Computed values

Q: What does r2SCAN+rVV10 give for the removal of one surface atom as TiF4(g) on initially bare tetragonal SrTiO3(001), TiO2-ended, after replacing 9.9 O per nm² by 2 F each (1.21 nm² cell) (remark: not checked against measurements; a rebuilt layer, which a real surface needn't reach; an upper bound; the slab may be too thin)?
A: The removal energy (at the easiest site found, with any ligands taken from the surface) is 3.70 eV.

Task: estimate the r2SCAN+rVV10 result for the removal of one surface atom as ZnCl2(g) on OH-terminated amorphous InGaZnO4 (restructured, HCl uptake of 5.2 molecules nm⁻²) (periodic surface cell, 1.16 nm² in area) (remark: not checked against measurements; a rebuilt layer, which a real surface needn't reach; an upper bound; one patch of a glass that a learned potential made).
Answer: removal energy (at the easiest site found, with any ligands taken from the surface) 2.89 eV

Task: estimate the r2SCAN+rVV10 result for the removal of one surface atom as NF3(g) on TaN(100) slab (cubic polymorph), initially bare, with F surface coverage of 20.8 atoms per square nanometre (periodic surface cell, 0.77 nm² in area) (remark: not checked against measurements; a rebuilt layer, which a real surface needn't reach; an upper bound; r2SCAN+rVV10's magnetism here may be an artefact; the slab may be too thin; the starting surface has a lower form).
Answer: removal energy (at the easiest site found, with any ligands taken from the surface) 15.48 eV

Task: estimate the HSE06//r2SCAN+rVV10 result for the removal of one surface atom as Ge(g) on Ge(100)-(2×1), with one H on each dimer atom, after adsorbing 12.5 O per nm² (1.28 nm² cell) (remark: not checked against measurements; a rebuilt layer, which a real surface needn't reach; an upper bound).
Answer: removal energy (at the easiest site found, with any ligands taken from the surface) 5.91 eV

Task: estimate the HSE06//r2SCAN+rVV10 result for the removal of one surface atom as PCl3(g) on clean InP(110) surface after uptake of 2.7 Cl atoms/nm² (periodic surface cell, 1.47 nm² in area) (remark: not checked against measurements; a rebuilt layer, which a real surface needn't reach; an upper bound).
Answer: removal energy (at the easiest site found, with any ligands taken from the surface) 3.66 eV

Q: What does RPBE//r2SCAN+rVV10 give for the removal of one surface atom as AsF3(g) on clean GaAs(110) surface after uptake of 5.9 F atoms/nm² (periodic surface cell, 1.35 nm² in area) (remark: not checked against measurements; a rebuilt layer, which a real surface needn't reach; an upper bound)?
A: The removal energy (at the easiest site found, with any ligands taken from the surface) is 3.00 eV.

Task: estimate the r2SCAN+rVV10 result for the removal of one surface atom as SiCl4(g) on rearranged, otherwise bare β-Si3N4(0001) slab with Cl adatoms at an areal density of 4.0 nm⁻² (periodic surface cell, 1.50 nm² in area) (remark: not checked against measurements; a rebuilt layer, which a real surface needn't reach; an upper bound).
Answer: removal energy (at the easiest site found, with any ligands taken from the surface) 8.39 eV

Task: estimate the RPBE//r2SCAN+rVV10 result for the removal of one surface atom as AuCl(g) on clean Au(111) surface after uptake of 20.6 Cl atoms/nm² (periodic surface cell, 0.87 nm² in area) (remark: not checked against measurements; a lower structure may exist; a rebuilt layer, which a real surface needn't reach; an upper bound).
Answer: removal energy (at the easiest site found, with any ligands taken from the surface) 2.23 eV

Task: estimate the RPBE//r2SCAN+rVV10 result for the removal of one surface atom as SiI4(g) on 4H-SiC(0001), with one H on each top Si atom, after replacing 12.2 H per nm² by I (0.98 nm² cell) (remark: not checked against measurements; a rebuilt layer, which a real surface needn't reach; an upper bound; on the hexagonally stacked one of this polytype's two terraces).
Answer: removal energy (at the easiest site found, with any ligands taken from the surface) -1.45 eV

Q: What does RPBE//r2SCAN+rVV10 give for the removal of one surface atom as Pd(g) on clean Pd(111) surface after uptake of 11.4 O atoms/nm² (periodic surface cell, 0.79 nm² in area) (remark: not checked against measurements; a rebuilt layer, which a real surface needn't reach; an upper bound; its electronic state is in doubt; r2SCAN+rVV10's magnetism here may be an artefact)?
A: The removal energy (at the easiest site found, with any ligands taken from the surface) is 3.19 eV.

Q: What does RPBE//r2SCAN+rVV10 give for the removal of one surface atom as SiBr2(g) on initially bare Si(111), with adatoms and rest atoms (2×2), after adsorbing 10.4 Br per nm² (1.53 nm² cell) (remark: not checked against measurements; a rebuilt layer, which a real surface needn't reach; an upper bound)?
A: The removal energy (at the easiest site found, with any ligands taken from the surface) is 0.78 eV.

Task: estimate the rev-vdW-DF2//r2SCAN+rVV10 result for the removal of one surface atom as WBr4(g) on clean W(110) surface after uptake of 14.2 Br atoms/nm² (periodic surface cell, 0.85 nm² in area) (remark: not checked against measurements; a rebuilt layer, which a real surface needn't reach; an upper bound).
Answer: removal energy (at the easiest site found, with any ligands taken from the surface) 0.03 eV

Task: estimate the HSE06//r2SCAN+rVV10 result for the removal of one surface atom as CuCl(g) on originally bare Cu2O(111) in which 4.8 O per nm² were replaced by 2 Cl apiece (periodic surface cell, 1.24 nm² in area) (remark: not checked against measurements; a rebuilt layer, which a real surface needn't reach; an upper bound).
Answer: removal energy (at the easiest site found, with any ligands taken from the surface) 2.42 eV

Task: estimate the rev-vdW-DF2//r2SCAN+rVV10 result for the removal of one surface atom as HfF4(g) on fluorinated monoclinic HfO2(001), with 7.6 bridging F per nm², after replacing 0.9 O per nm² by 2 F each (periodic surface cell, 1.05 nm² in area) (remark: not checked against measurements; a rebuilt layer, which a real surface needn't reach; an upper bound; the starting surface has a lower form).
Answer: removal energy (at the easiest site found, with any ligands taken from the surface) 4.43 eV

Q: What does HSE06//r2SCAN+rVV10 give for the removal of one surface atom as SiH4(g) on initially bare Si0.5Ge0.5(100)-p(2×2) with buckled dimers after adsorption of 13.1 H per nm² (periodic surface cell, 1.23 nm² in area) (remark: not checked against measurements; a rebuilt layer, which a real surface needn't reach; an upper bound; one random arrangement of the alloy)?
A: The removal energy (at the easiest site found, with any ligands taken from the surface) is 0.05 eV.

Q: What does RPBE//r2SCAN+rVV10 give for the removal of one surface atom as Nb(g) on clean Nb(110) surface after uptake of 4.3 I atoms/nm² (periodic surface cell, 0.92 nm² in area) (remark: not checked against measurements; an upper bound)?
A: The removal energy (at the easiest site found, with any ligands taken from the surface) is 7.49 eV.

Q: What does RPBE//r2SCAN+rVV10 give for the removal of one surface atom as IrCl3(g) on clean Ir(100) surface after uptake of 6.8 Cl atoms/nm² (periodic surface cell, 1.18 nm² in area) (remark: not checked against measurements; an upper bound)?
A: The removal energy (at the easiest site found, with any ligands taken from the surface) is 5.16 eV.

Q: What does r2SCAN+rVV10 give for the removal of one surface atom as Ru(g) on initially bare Ru(10-10), after adsorbing 6.5 Br per nm² (0.92 nm² cell) (remark: not checked against measurements; an upper bound; its electronic state is in doubt; r2SCAN+rVV10's magnetism here may be an artefact)?
A: The removal energy (at the easiest site found, with any ligands taken from the surface) is 7.24 eV.

Task: estimate the r2SCAN+rVV10 result for the removal of one surface atom as H2O(g) on m-WO3(001), initially bare, θ(HCl) = 5.5 nm⁻² (periodic surface cell, 1.08 nm² in area) (remark: not checked against measurements; an upper bound).
Answer: removal energy (at the easiest site found, with any ligands taken from the surface) 0.93 eV

Task: estimate the RPBE//r2SCAN+rVV10 result for the removal of one surface atom as ZrCl(g) on originally bare ZrN(100) in which 1.2 N per nm² were replaced by 3 Cl apiece (periodic surface cell, 0.84 nm² in area) (remark: not checked against measurements; an upper bound).
Answer: removal energy (at the easiest site found, with any ligands taken from the surface) 7.13 eV

Q: What does HSE06//r2SCAN+rVV10 give for the removal of one surface atom as YF3(g) on fluorinated cubic bixbyite Y2O3(111) (initial bridging F density 3.1 nm⁻²) at an adsorbed HF coverage of 0.5 nm⁻² (periodic surface cell, 1.94 nm² in area) (remark: not checked against measurements; an upper bound)?
A: The removal energy (at the easiest site found, with any ligands taken from the surface) is 7.33 eV.

Task: estimate the r2SCAN+rVV10 result for the removal of one surface atom as H2O(g) on initially bare monoclinic ZrO2(-111), after adsorbing 3.0 HCl per nm² (1.33 nm² cell) (remark: not checked against measurements; a rebuilt layer, which a real surface needn't reach; an upper bound).
Answer: removal energy (at the easiest site found, with any ligands taken from the surface) 1.34 eV

Q: What does RPBE//r2SCAN+rVV10 give for the removal of one surface atom as AlBr3(g) on AlN(10-10) with 4.3 × 10¹⁴ OH cm⁻² replaced by Br, starting from one OH per top Al and one H per top N (periodic surface cell, 0.93 nm² in area) (remark: not checked against measurements; an upper bound; the starting surface has a lower form)?
A: The removal energy (at the easiest site found, with any ligands taken from the surface) is 4.47 eV.

Task: estimate the RPBE//r2SCAN+rVV10 result for the removal of one surface atom as TiF4(g) on bare anatase TiO2(001) after fluorine-for-oxygen substitution (3.1 O nm⁻² replaced, F:O exchange ratio 2:1) (periodic surface cell, 1.28 nm² in area) (remark: not checked against measurements; an upper bound; the starting surface has a lower form).
Answer: removal energy (at the easiest site found, with any ligands taken from the surface) 2.72 eV